Q: What does r²SCAN+rVV10 give for SnKAsS5 (space group Pbam)?
A: The 1D u_rms(K) at 0 K is 0.076 angstrom, the 1D u_rms(Sn) at 0 K is 0.042 angstrom, the 1D u_rms(As) at 0 K is 0.048 angstrom and the 1D u_rms(S) at 0 K is 0.059 angstrom.

Q: What does r²SCAN+U and HSE06 give for MnTi3V2(PO4)6 (space group R3)?
A: The highest polar LO phonon frequency is 1287 cm^-1.

Q: What does r²SCAN + spin-orbit coupling give for ordered Mg0.5Zn0.5Te (space group R3m)?
A: The intrinsic conductivity normalised by the relaxation time τ at 900 K is 0.00015 ×10¹⁸ per Ω m s.

Task: estimate the r2SCAN result for Ir3YB2 (space group P6/mmm).
Answer: resistivity ρa at T = 300 K 76 μΩ·cm and resistivity ρc at T = 300 K 29 μΩ·cm

Task: estimate the r²SCAN + spin-orbit coupling result for holes in ilmenite-type LiAsO3.
Answer: largest ratio of power factor to scattering time at 300 K 25 ×10¹⁰ W/(m K² s), largest ratio of power factor to scattering time at 600 K 31 ×10¹⁰ W/(m K² s) and largest ratio of power factor to scattering time at 900 K 30 ×10¹⁰ W/(m K² s)

Task: estimate the r²SCAN+rVV10 result for BiInSe3 (space group R3m) (at 300 K).
Answer: lattice thermal conductivity along the a axis within a single 100 nm grain 1.0 W/m·K, grain-interior phonon thermal conductivity parallel to b at 100 nm grain size 1.0 W/m·K and lattice thermal conductivity along the c axis within a single 100 nm grain 0.27 W/m·K

Task: estimate the r2SCAN result for α-W2YKO8.
Answer: Fröhlich coupling constant α for electrons 5.37, Eb (electron polaron) 377 meV, Fröhlich electron-phonon coupling parameter for holes 7.37 and mean energy of the longitudinal polar phonons 65 meV

Task: estimate the r²SCAN + spin-orbit coupling result for electrons in AlLi5S4 (space group P21/m).
Answer: maximum power factor per unit relaxation time (PF/τ) for Seebeck magnitudes ≥ 100 μV/K at 300 K 6.1 ×10¹⁰ W/(m K² s)